{"formula": "orthorhombic ordered Sn0.375Ge0.625", "sg": "Pmm2, orthorhombic", "case": "substitutional Bi on the Sn site (BiSn) (site 1 of 3), 1 in every 12 substituted", "xc": "DFT-PBEsol", "energy of substitution [eV]": 0.82}
{"formula": "rhombohedral strontium nickel oxide (SrNi4O8)", "sg": "R-3m, rhombohedral", "xc": "DFT-HSE06", "calculated widest band gap in the vicinity of the Fermi level [eV]": 1.403, "calculated energy of the lowest unoccupied state relative to the highest occupied state [eV]": 1.403, "largest atomic spin magnetic moment [μB]": 1.728}
{"formula": "monoclinic TlCl2Br", "sg": "Cm, monoclinic", "case": "isolated sheet, 1-layer slab", "xc": "rVV10", "cleavage energy [J m-2]": 0.22}
{"formula": "zinc-blende beryllium telluride", "case": "substitutional Cl on the Te site (ClTe), 1 in every 27 substituted", "xc": "DFT-PBEsol", "calculated widest band gap in the vicinity of the Fermi level [eV]": 1.662, "calculated energy of the lowest unoccupied state relative to the highest occupied state [eV]": 0.000, "measured": "undoped BeTe (zinc blende, F-43m): band gap = 2.8 eV (300 K, indirect, optical reflection)"}